* Sn2Si5C (space group P-42m, no. 111): PET-OMat-S (machine-learned potential) (remark: doubtful: the cell and its end members may not have kept one structure) energy of mixing from Sn3Si5 and Si5C3 in the P-43m structure 203.0 meV/atom